Formula	Case	Theory	Remark	Result
amorphous TiO<sub>2</sub> with 4.1 OH per 100 Å² of surface	reaction O-H* + Ti(NMe2)4 → O-Ti(NMe2)3* + HNMe2 (Ti(NMe2)4 = tetrakis(dimethylamido)titanium) at a full inhibitor layer of butanethiol (bound by BuSH + OH* → C4H9S* + H2O; 2.7 per nm²), 1.46 nm² supercell	HSE06-D3(BJ)//r²SCAN+rVV10	not checked against measurements; a surface atom is drawn up, over an unknown barrier; one patch of a glass that a learned potential made	E(adsorbed products) − E(separated reactants) -1.42 eV
cyclo[CH(SiI)CHCHCHCH](ads) → cyclo[CH(Si)CHCHCHCH](ads) + I(ads) on the Ni-terminated (100) surface of δ-Ni<sub>2</sub>Si, indexed with b < a < c	-	r²SCAN+rVV10//rev-vdW-DF2	not checked against measurements	surface reaction energy ΔE, each adsorbate in its own cell -1.03 eV
pristine Ru(10-10)	reaction BuSH → C4H9S* + H* (by C-H scission; BuSH = butanethiol), 0.92 nm² supercell	r²SCAN+rVV10	not checked against measurements; r2SCAN+rVV10's magnetism here may be an artefact	E(adsorbed products) − E(separated reactants) -2.49 eV
surface decomposition of SiF<sub>2</sub>I* to SiF<sub>2</sub>* + I* on the Si termination of tetragonal-phase WSi<sub>2</sub>(112)	-	RPBE//rev-vdW-DF2	not checked against measurements	surface reaction energy ΔE, each adsorbate in its own cell -0.24 eV
surface reaction CH<sub>3</sub>CH<sub>2</sub>C(O)CHCHCHCH(ads) + O(ads) → CH<sub>3</sub>CH<sub>2</sub>C(O)CCHCHCH(ads) + OH(ads) on Co(0001)	-	rev-vdW-DF2	not checked against measurements	surface reaction energy ΔE, each adsorbate in its own cell 0.15 eV
SiI<sub>3</sub>N(CH<sub>3</sub>)<sub>2</sub>(ads) → SiI<sub>2</sub>N(CH<sub>3</sub>)<sub>2</sub>(ads) + I(ads) on hexagonal MoSi<sub>2</sub>(10-11) (Si termination)	-	rev-vdW-DF2	not checked against measurements; the surface itself rearranges	surface reaction energy ΔE, each adsorbate in its own cell -1.63 eV
elementary step *MoCl<sub>4</sub> + *AlH<sub>3</sub> → *AlH<sub>3</sub>Cl + *MoCl<sub>3</sub> on the Mo(110) surface	-	RPBE//rev-vdW-DF2	this method puts whole depositions too far uphill; a bond is so stretched that an adsorbate may be little more than its pieces	surface reaction energy ΔE, each adsorbate in its own cell 0.26 eV
methyl-terminated OSG (SiCOH) with Me/Si = 1.0 (Si<sub>22</sub>C<sub>22</sub>O<sub>33</sub>H<sub>66</sub> cell)	reaction Si-O + HF → Si-F + H-O of one molecule with one Si-O bond, search over bonds of this kind, lowest result	r²SCAN+rVV10	this method missed its lab check on reaction energies; the glass is a bond-switching model	energy change on reaction, starting from the free gas and the gas-free glass (negative when favoured) -0.82 eV
surface reaction SiHI<sub>3</sub>* → SiHI<sub>2</sub>* + I* on the Si-terminated MnP-type RhSi(011) surface (axes b < a < c)	-	r²SCAN+rVV10//rev-vdW-DF2	not checked against measurements	surface reaction energy ΔE, each adsorbate in its own cell -1.89 eV
the reaction AlClF2* → AlF2* + Cl* on Al-terminated Al3Ta(110)	-	r²SCAN+rVV10//rev-vdW-DF2	this method puts whole depositions too far uphill	surface reaction energy ΔE, each adsorbate in its own cell 0.82 eV
otherwise H-covered Si(001)-(2×1) with SB steps (rebonded)	reaction SbH3(g) → SbH2* + H* (dissociative adsorption) at two neighbouring rebonded atoms at a step's foot (bare Si and bare Si), 4.73 nm² surface cell	rev-vdW-DF2//r²SCAN+rVV10	not checked against measurements	reaction energy relative to the separated reactants -2.83 eV
reaction Al(EtCp)(CH3)2* → Al(EtCp)(CH3)* + CH3* on Al-terminated RuAl(100)	-	RPBE//rev-vdW-DF2	this method puts whole depositions too far uphill	surface reaction energy ΔE, each adsorbate in its own cell 0.12 eV